When the vacancy-Ga pair (V_O–Ga_Al) in theta-aluminum oxide (charge -1, spin 1/2, on the Al site with 4 O at a mean 1.77 Å and the O site with 3 Al at a mean 1.79 Å, about C1 symmetry, nucleus: Al with 5 O at 1.89 to 2.05 Å, with the most spin) is calculated with DD-PBE0 on HSE06 geometries (remark: the isotropic part lacks core polarization), the isotropic ²⁷Al HFCC is 658 MHz and the ²⁷Al anisotropic hyperfine constant b (A∥ = a + 2b) is 23.0 MHz.

We ran r2SCAN on HSE06 geometries on the vacancy-Ga pair (V_Al–Ga_Al) in wurtzite aluminum nitride [No. 186] (charge -2, spin 1/2, about Cs symmetry, nucleus: Al with 4 N at 1.88 to 1.90 Å, 4.6 Å from the atom with the most spin, mean of 2 alike) (remark: the isotropic part lacks core polarization) and found that its isotropic ²⁷Al HFCC is 1.06 MHz and its ²⁷Al anisotropic hyperfine constant b (A∥ = a + 2b) is 1.12 MHz.